{"compound": "reaction MoCp(CO)2(NO)* → Mo(CO)2(NO)* + (Cp)* on Mo(110) precovered with 4.6 NH per nm²", "system": "in-plane cell area 1.75 nm²", "method": "r²SCAN+rVV10//rev-vdW-DF2", "remark": "the same calculation in rev-vdW-DF2 missed its lab check on clean surfaces' barriers; the barrier may be far too high, as the path may not begin at the reactant's lowest pose; DFT didn't follow the whole path", "transition-state energy referenced to the vapour-phase reactant [eV]": -3.19}
{"compound": "reaction Ni(iPr-dad)2* → Ni(CH3CH(CH3)NCHCHNC(CH3)CH3)(iPr-dad)* + H* on Al/Ni-terminated NiAl(110) precovered with 7.3 CH3 per nm²", "system": "1.64 nm² cell, iPr-dad: 1,4-diisopropyl-1,4-diazabutadiene", "method": "RPBE//rev-vdW-DF2", "remark": "the barrier may be too high, as the path starts above the reactants' lowest state", "transition-state energy referenced to the vapour-phase reactant [eV]": 3.03, "change in transition-state energy from the clean surface, with both energies relative to the gas [eV]": 1.59}
{"compound": "reaction Ir(MeCp)(cod)* → Ir(cyclo[CCH2CH2CHCHCH2CH2CH])(MeCp)* + H* on Ir(111) precovered with 3.7 N per nm²", "system": "1.61 nm² cell, cod: 1,5-cyclooctadiene", "method": "optB88-vdW//rev-vdW-DF2", "remark": "the same calculation in rev-vdW-DF2 missed its lab check on clean surfaces' barriers; any barrier to entering the layer is left out", "transition-state energy referenced to the vapour-phase reactant [eV]": -0.78}
{"compound": "reaction Rh(EtCp)(chd)* → Rh(cyclo[CH2CHCHCHCHCH])(EtCp)* + H* on Rh(111) precovered with 7.6 O per nm²", "system": "1.57 nm² cell, chd: 1,3-cyclohexadiene", "method": "r²SCAN+rVV10//rev-vdW-DF2", "remark": "the same calculation in rev-vdW-DF2 missed its lab check on clean surfaces' barriers; the layer has a lower arrangement that the search missed; counts from the reactant's rearranged layer; the top may be too high, as its layer is in a higher form than the reactant's; the search may have missed a lower arrangement of the layer; any barrier to entering the layer is left out; the slab's lower magnetic state isn't used", "transition-state energy referenced to the vapour-phase reactant [eV]": -1.25}
{"compound": "*SiH₃CH₃ decomposition to *CH₃ + *SiH₃ over the Si-terminated (101̄2) facet of NbSi₂ already covered by 9.1 Cl adatoms per nm²", "system": "in-plane cell area 1.53 nm²", "method": "rev-vdW-DF2", "remark": "this method missed its lab check on clean surfaces' barriers; the layer has a lower arrangement that the search missed; the surface itself rearranges; the layer rearranges into a lower form than its reference; the search may have missed a lower arrangement of the layer; may include a further rebuilding of the surface; only an estimate, as no saddle converged", "transition-state energy referenced to the vapour-phase reactant [eV]": 1.05}
{"compound": "reaction CoCp(CO)2* → CoCp(CO)* + CO* on Co/Si-terminated CoSi(100) precovered with 14.1 Si per nm²", "system": "in-plane cell area 1.56 nm²", "method": "RPBE//rev-vdW-DF2", "remark": "the surface itself rearranges; only an estimate, as no saddle converged", "transition-state energy referenced to the vapour-phase reactant [eV]": 0.56, "change in transition-state energy from the clean surface, with both energies relative to the gas [eV]": 0.82}
{"compound": "bond cleavage in TiCl₄* giving TiCl₃* + Cl* on Si-terminated C54-TiSi₂(111) after preadsorption of 5.9 I atoms nm⁻²", "system": "in-plane cell area 1.36 nm²", "method": "r²SCAN+rVV10//rev-vdW-DF2", "remark": "the same calculation in rev-vdW-DF2 missed its lab check on clean surfaces' barriers; the layer has a lower arrangement that the search missed; any barrier to entering the layer is left out; only an estimate, as no saddle converged", "transition-state energy referenced to the vapour-phase reactant [eV]": 0.10}
{"compound": "AlH(CH₃)₂* → AlH(CH₃)* + CH₃* step on an Al-terminated θ-CuAl₂(001) slab carrying 2.2 co-adsorbed hfac per nm²", "system": "1.83 nm² cell, hfac: hexafluoroacetylacetonate", "method": "rev-vdW-DF2", "remark": "this method missed its lab check on clean surfaces' barriers; counts from the reactant's rearranged layer; the search may have missed a lower arrangement of the layer", "transition-state energy referenced to the vapour-phase reactant [eV]": -1.17}
{"compound": "reaction MoH2Cp2* → MoH2(cyclo[CCHCHCHCH])(Cp)* + H* on Si-terminated tetragonal MoSi2(112) precovered with 19.4 Mo per nm²", "system": "in-plane cell area 1.65 nm²", "method": "rev-vdW-DF2", "remark": "this method missed its lab check on clean surfaces' barriers", "transition-state energy referenced to the vapour-phase reactant [eV]": -4.02}
{"compound": "the reaction Al(CH3)2Cl* → Al(CH3)2* + Cl* on Al/Ir-terminated IrAl(110) precovered with 9.8 F per nm²", "system": "1.02 nm² cell", "method": "rev-vdW-DF2", "remark": "this method missed its lab check on clean surfaces' barriers; the layer has a lower arrangement that the search missed; the saddle has no imaginary mode on a rigid slab; the surface itself rearranges; the layer rearranges into a higher form than its reference, and a lower one may exist; the search may have missed a lower arrangement of the layer; may include a further rebuilding of the surface", "transition-state energy referenced to the vapour-phase reactant [eV]": -2.47}
{"compound": "the reaction HCOOH* → CHOH* + O* on Ru(0001) precovered with 5.9 Cl per nm²", "system": "1.02 nm² cell", "method": "rev-vdW-DF2", "remark": "this method missed its lab check on clean surfaces' barriers; any barrier to entering the layer is left out", "transition-state energy referenced to the vapour-phase reactant [eV]": 0.22}
{"compound": "reaction NiCp2* → Ni(Cp)* + (Cp)* on Ni/Si-terminated NiSi(111) precovered with 5.2 Cl per nm²", "system": "in-plane cell area 1.54 nm²", "method": "r²SCAN+rVV10//rev-vdW-DF2", "remark": "the same calculation in rev-vdW-DF2 missed its lab check on clean surfaces' barriers; the layer rearranges into a higher form than its reference, and a lower one may exist; the search may have missed a lower arrangement of the layer; any barrier to entering the layer is left out; DFT didn't follow the whole path", "transition-state energy referenced to the vapour-phase reactant [eV]": 0.58}